Formula & Space group & Functional & Bulk modulus B0 [GPa] \\
\hline
Co2Al4O9 & P-3c1 & r²SCAN & 263 \\